First-principles data

We ran r²SCAN-D4//ωB97X-D3(BJ) on gaseous GaCl(NH2)2 (name: diamidochlorogallium) (remark: not checked against measurements) and found that its first adiabatic ionization energy is 9.04 eV, its adiabatic EA is 0.55 eV and its vertical detachment energy of the anion is 1.83 eV.
When the reaction Zr* + 4 F* + Si(CH3)3(OCH3)(g) → ZrF3(OCH3)(g) + SiF(CH3)3(g) at the added Zr atom (originally bonded to 6 F) on β-ZrF$_{4}$(100) carrying one extra ZrF$_{4}$ formula unit (simulation cell with a 1.54 nm² cross-section parallel to the surface) is calculated with RPBE//r²SCAN+rVV10 (remark: r2SCAN+rVV10 missed its lab check on which materials etch), the overall reaction energy per atom removed is -0.40 eV.
We ran PBEsol on rescaled r²SCAN geometries on a free-standing (111) nanofilm (thickness 0.78 nm) of RuAl (Pm$\bar{3}$m) (conduction along [1$\bar{2}$1] at 300 K, ordered array of 6.5 chlorine adatoms per nm² on the upper face of 9 atomic layers ending in aluminum on both sides) (remark: not checked against measurements) and found that its ballistic Landauer conductance per unit width at μ − E$_{F}$ = -0.2 eV is 6.05 G₀/nm, its ballistic Landauer conductance per unit width at μ − E$_{F}$ = -0.1 eV is 5.34 G₀/nm, its ballistic Landauer conductance per unit width at μ − E$_{F}$ = +0.1 eV is 5.93 G₀/nm and its ballistic Landauer conductance per unit width at μ − E$_{F}$ = +0.2 eV is 6.17 G₀/nm.
We ran PBEsol on rescaled r²SCAN geometries on a free-standing (0001) nanofilm (thickness 2.99 nm) of Ru (P6$_{3}$/mmc) (14 atomic planes, ordered array of 7.9 N adatoms per nm² on the upper surface) (remark: not checked against measurements) and found that its [E(slab + n N) − E(slab) − (n/2) E(N$_{2}$)]/n without ZPE is -0.85 eV.
When a Zn atom (bonded to 3 O; to 4 O without the defect; 2.33 Å from the defect) at an O vacancy holding one H (charge +1; as H on metal; the missing O was bonded to 1 Ga and 3 Zn; nearest metals Zn at 1.8 Å, Zn at 1.9 Å, Zn at 2.3 Å, Ga at 2.8 Å and Zn at 3.3 Å) in a-In–Ga–Zn–O with cation ratio In:Ga:Zn = 1:3:6 is calculated with DFT-r2SCAN (remark: not checked against measurements; a learned potential made the glass; without the cell's charged background, about 0.2 eV higher per unit of positive charge; with the core hole its sign may differ), the initial-state Zn 1s core-level shift (CLS) from the mean Zn binding energy in the defect-free film is 0.72 eV and the initial-state zinc 1s core-electron binding energy minus that of the same atom without the defect is 0.68 eV.
When a Zn atom (bonded to 5 O; to 4 O without the defect; 2.62 Å from the defect) at interstitial H (charge -1; as a hydroxyl; nearest metals Ga at 2.4 Å, Zn at 2.4 Å, Zn at 2.6 Å, Zn at 2.7 Å and Zn at 2.9 Å) in a-In–Ga–Zn–O with cation ratio In:Ga:Zn = 2:1:2 is calculated with DFT-r2SCAN (remark: such values missed their lab check; a learned potential made the glass; metals trap two of the electrons, and in HSE06 such forms are almost never as stable as charge +1; includes a lasting rearrangement of the glass), the zinc-67 quadrupolar coupling C_Q is 21.8 MHz and the asymmetry parameter of the nuclear quadrupole interaction is 0.49.
We ran harmonic transition-state theory on r²SCAN+rVV10//rev-vdW-DF2 on the bond-breaking step BI$_{3}$* → BI$_{2}$* + I* on boron-precovered molybdenum (110), 23.2 B nm⁻² (1.12 nm² of surface per periodic cell) (remark: the same calculation in rev-vdW-DF2 missed its lab check on clean surfaces' barriers; an adsorbed state may be short-lived) and found that its log10 k$_{f}$(200 °C) in s⁻¹ is 11.5, its log10 k$_{f}$(300 °C) in s⁻¹ is 11.7 and its log10 k$_{f}$(400 °C) in s⁻¹ is 11.8.
When aqueous [TaF(OH)$_{4}$(H$_{2}$O)] (oct, singlet) → [TaF(OH)$_{4}$] (TBP, singlet) conversion (liquid water as the balancing species) is calculated with LC-ωPBE-D3(BJ)/SMD//B3LYP-D4 with no outer waters (remark: not checked against measurements), the ΔG° at 25 °C is 13.5 kJ/mol.
When an ordered monolayer of the carboxylic acid C13H23F3O2 (R-COOH → RCOO* + H*, R = 12,12,12-trifluorododecyl, H* on a surface anion) on clean α-Al$_{2}$O$_{3}$(0001) surface (3.83 × 10¹⁴ molecules/cm², 3 per cell) is calculated with rev-vdW-DF2 (remark: this kind of calculation missed its lab check; such changes were mostly too negative; includes a rearrangement of the surface; a surface atom has sunk, which raises the work function, and another form may be as low), the surface-dipole contribution to the work function change on coating (vacuum-level step, no band bending) is 1.65 eV.
We ran LAK on r²SCAN geometries on an In atom (bonded to 6 O; 3.34 Å from the defect) at an O vacancy holding two H (charge 0; as two H on metals; the missing O was bonded to 4 In; nearest metals In at 2.3 Å, In at 2.6 Å, In at 2.6 Å, In at 2.8 Å and Zn at 3.0 Å) in a-In-Zn-O (cation ratio In:Zn = 1:2) (remark: such values missed their lab check, which had only other elements; a learned potential made the glass; the sign means little, as η is near 1) and found that its C_Q(¹¹⁵In) is 199 MHz.
We ran r²SCAN with semicore states on a Zn atom (bonded to 4 O at 1.89 to 2.15 Å) in non-crystalline InGaZnO$_{4}$ formed by cooling at 270 kelvin per picosecond (defect-free, melt-quenched sample 6) (remark: such values missed their lab check; a learned potential made the glass) and found that its zinc-67 quadrupolar coupling C_Q is -30.5 MHz.
When thiophene adsorbed on amorphous HfO$_{2}$ surface with an OH density of 6.7 nm⁻² (surface cell area 1.19 nm², p = 10 Pa) is calculated with transition-state theory on rev-vdW-DF2//r²SCAN+rVV10 (remark: not checked against measurements; one patch of a glass that a learned potential made), the log10 of the equilibrium fractional coverage by the intact molecule at 250 °C, ignoring reactions is -6.5.
When the gas-phase dissociation SiF2(NHMe)⁻ → SiF(NHMe) + F⁻ is calculated with ωB97M-V//ωB97X-D3(BJ) (remark: not checked against measurements), the 0 K dissociation energy is 2.81 eV.
We ran r²SCAN with spin–orbit coupling on NiPdP (P$\bar{6}$2m) (r2SCAN-optimized geometry) and found that its specific Sharvin conductance, (0001) plane is 0.609 ×10¹⁵ S/m², its specific Sharvin conductance, (10$\bar{1}$0) plane is 0.579 ×10¹⁵ S/m², its specific Sharvin conductance, (11$\bar{2}$0) plane is 0.596 ×10¹⁵ S/m² and its specific Sharvin conductance, (10$\bar{1}$1) plane is 0.591 ×10¹⁵ S/m².
We ran DFT-r2SCAN on hexagonal ZnO (P63mc) with Mo substituting for 6.25% of the Zn atoms (2.6×10²¹ cm⁻³) (neutral dopants in a periodic supercell, undoped r2SCAN lattice parameters, without SOC) (remark: not checked against measurements; one dopant per cell can't show mixed charge states) and found that its free-electron density normalized to the dopant density (n/N$_{dop}$) is 1.
When the reaction Zn* + 2 F* → ZnF2(g) at the added Zn atom (originally bonded to 5 F) on ZnF$_{2}$(110) carrying one additional ZnF$_{2}$ formula unit (simulation cell with a 1.65 nm² cross-section parallel to the surface) is calculated with rev-vdW-DF2//r²SCAN+rVV10 (remark: not checked against measurements), the energy to desorb the etch product is 1.79 eV.